Simulation summary

KCuTe [P-6m2, No. 187], neutral potassium vacancy, 24-atom supercell, referenced to the pure elements
functional: LDA
remark: doubtful: it includes the strain energy of another functional's geometry
formation energy: 2.11 eV

La3Y3ScSe8 [R-3m, No. 166], neutral scandium-on-lanthanum antisite defect, 30-atom supercell, referenced to the pure elements
functional: PET-OMat-S (machine-learned potential)
formation energy: 1.12 eV

ScRhNi4 [F-43m], neutral Sc-on-Rh antisite, 24-atom cell, from the pure elements
functional: GGA-PBEsol
formation energy: -1.84 eV

MgPd5Ga [P4/mmm, No. 123], neutral palladium-on-magnesium antisite defect, 28-atom supercell, referenced to the pure elements
functional: r²SCAN
formation energy: 1.60 eV

NbWMo6 [P4/mmm, No. 123], neutral tungsten vacancy, 32-atom supercell, referenced to the pure elements
functional: HSE
remark: doubtful: it includes the strain energy of another functional's geometry
formation energy: 4.41 eV

Cd3SnSe4 [P4/mmm, No. 123], neutral tin vacancy, 32-atom supercell, referenced to the pure elements
functional: PET-MAD-S 1.6 (machine-learned potential)
formation energy: 0.50 eV

FeNi5 [Amm2], neutral Fe-on-Ni antisite (site 3 of 5), 36-atom cell, Fe-rich
functional: PET-OMat-S (machine-learned potential)
formation energy: -0.16 eV

Ti4SnN2O [P-6m2], neutral N interstitial, 32-atom cell, from the pure elements
functional: SevenNet-0 (machine-learned potential)
formation energy: 0.26 eV

Nb5Au2 [I4/mmm, No. 139], neutral gold vacancy, Nb-rich limit, 35-atom supercell
functional: HSE
remark: doubtful: it includes the strain energy of another functional's geometry
formation energy: 1.42 eV

Ti5Ge3 [Fmmm, No. 69], neutral germanium-on-titanium antisite defect (14-fold site), Ti-rich limit, 32-atom supercell
functional: GGA-PBEsol
formation energy: 3.98 eV

La2Pt3InSi4 [P-4m2, No. 115], neutral platinum-on-silicon antisite defect (site 2 of 3), 30-atom supercell, referenced to the pure elements
functional: PET-OMAD-S (machine-learned potential)
formation energy: 1.20 eV

Zn2GeSiN4 [I-42m, No. 121], neutral silicon-on-germanium antisite defect, 40-atom supercell, referenced to the pure elements
functional: SCAN
remark: doubtful: it includes the strain energy of another functional's geometry
formation energy: -2.38 eV